DFT results

According to scalar-relativistic PBE0, a free pair of neutral sulfur and platinum atoms (b = 0 trajectory on the lowest electronic state found, as a function of relative translational energy) (remark: not checked against measurements; lacks spin-orbit coupling, which matters here) has a distance of closest approach (at 1 eV) of 1.617 Å, a distance of closest approach (at 3 eV) of 1.566 Å, a distance of closest approach (at 10 eV) of 1.450 Å, a distance of closest approach (at 30 eV) of 1.279 Å and a distance of closest approach (at 100 eV) of 1.048 Å. At the harmonic transition-state theory on optB88-vdW//rev-vdW-DF2 level, the reaction HfN* → Hf* + N* on Hf/N-terminated HfN(100) (remark: the same calculation in rev-vdW-DF2 missed its lab check on barriers; the program warned about an electronic state) shows a log10 of the forward rate constant in s⁻¹ (200 °C) of -20.5, a log10 of the forward rate constant in s⁻¹ (300 °C) of -14.8, a log10 of the forward rate constant in s⁻¹ (400 °C) of -10.7 and a log10 of the backward rate constant in s⁻¹ (300 °C, per site at unit coverages) of 11.3. At the RPBE//rev-vdW-DF2 level, CH3CCHCCH2 adsorbed on Al-terminated theta-CuAl2(001) (remark: the same calculation in rev-vdW-DF2 missed its lab check) shows a formation energy (against CH4(g) and H2(g)) of 5.76 eV. According to r2SCAN+rVV10, one Nb atom on free-standing graphene with a divacancy (where it lands, in a periodic sheet of 70 atoms) has a work function (on the atom's side) of 4.06 eV. According to B3LYP-D4/C-PCM, the first transition state in the aqueous cleavage of the Ge-H bond of Ge(SiH3)2(OH)-H (a cluster model of SiGe) by OH⁻ (3 further explicit waters, etchant at 1 mol/L, associative path; at this point: Ge-O forms and H transfer) has a Ge-H distance (bond to the leaving group) of 1.538 Å, a magnitude of the imaginary frequency of 717 cm-1, a Ge-O distance (forming bond) of 2.646 Å and an angle between the forming bond and the bond to the leaving group of 77 degrees. According to PBEsol + Boltzmann transport, Al-adsorbed hcp Ru(10-10) surface with one Al adatom per surface cell (termination with the outermost layer 0.78 Å above the one beneath it, 92 Å² surface supercell) (remark: the same calculation in r2SCAN missed its lab check) has a diffuseness 1 - p of electron scattering (share of drift momentum lost, 0 if specular) of 0.657, an added resistivity times thickness per surface of a thick film (averaged over current directions) of 4.45 μΩ cm nm, an added resistivity times thickness per surface of a thick film (current along [1-210]) of 5.48 μΩ cm nm, an added resistivity times thickness per surface of a thick film (current along [0001]) of 3.42 μΩ cm nm, a diffuse-scattering cross-section per defect of 19.6 Å² and a rise in resistivity times thickness over the clean surface's, scaled to one defect per nm² of 1.33 μΩ cm nm. At the r2SCAN ΔSCF on r2SCAN+rVV10 geometries level, a surface Ta atom (bonded to H and 5 N, and to Si of the adsorbate; 0.4 Å below the adsorbate-free surface's top heavy atom) beside reacted SiH3(NiPr2) (split into C6H16NSi (on N and Ta) and H (on Ta)) on uncovered, distorted (100) face of TaN in its cubic phase (adsorbed at a surface density of 0.65 × 10¹⁴ per cm²) (remark: its lab check passed, but had no case like this; the thin slab distorts; the surface is metastable, as it has a lower form; the slab is probably too thin, so it may be 0.4 eV off; its calibration, in a metal, may not carry over; other products may be lower) shows a core-level Ta 4f7/2 binding energy (from the Fermi level, calibrated to one measured line) of 23.70 eV. At the LDA level, monoclinic Hf0.5Zr0.5O2, space group P21/c, with Ti substituted on 6.25% of the cation sublattice (epitaxial constraint: polar phase (111), biaxial strain 0%, orientation of lowest energy for this phase, 1 SQS, Hf15Zr15Ti2O64) (remark: not checked against measurements; the monoclinic phase is strongly distorted) shows an energy relative to the polar Pca21 film of 45.0 meV per formula unit. At the rev-vdW-DF2 level, dissociation of adsorbed SiClCH3 into SiCH3* and Cl* on Si-terminated Mo3Si(110) (remark: not checked against measurements) shows a reaction energy (each species adsorbed separately) of 0.00 eV. At the transition-state theory on r2SCAN+rVV10 level, the reaction HfCl4 → HfCl3* + Cl* at a full inhibitor layer of acetylacetone (enol) (bound by Hacac → C5H7O2* + ½ H2; 2.7 per nm²), less one molecule per cell, on W(110) (clean surface) (1.48 nm² supercell, gas pressure 10 Pa) (remark: not checked against measurements; the product can fall back, so it assumes a further step that takes 1 s; with estimated vibrations) shows a log10 of the net rate per site in s⁻¹, ignoring competing reactions (150 °C) of -0.5, a log10 of the net rate per site in s⁻¹, ignoring competing reactions (250 °C) of -0.3 and a log10 of the net rate per site in s⁻¹, ignoring competing reactions (350 °C) of -0.2. At the HSE06+rVV10 on r2SCAN+rVV10 geometries level, V adatom on free-standing DV-graphene with 4 rim C atoms exchanged for O (remark: not checked against measurements; leaving the opening costs more) shows a barrier to pass through the sheet from where it lands of 0.03 eV and a barrier to pass through the sheet from its deepest site of 0.47 eV. At the PBEsol level, Zr2Ga (I4/mcm, #140) (r2SCAN lattice parameters and atomic positions) shows a ballistic conductance per area (across the (001) plane) of 0.684 ×10¹⁵ S/m², a ballistic conductance per area (across the (100) plane) of 0.532 ×10¹⁵ S/m², a ballistic conductance per area (across the (110) plane) of 0.526 ×10¹⁵ S/m², a ballistic conductance per area (across the (101) plane) of 0.689 ×10¹⁵ S/m² and a ballistic conductance per area (across the (111) plane) of 0.656 ×10¹⁵ S/m².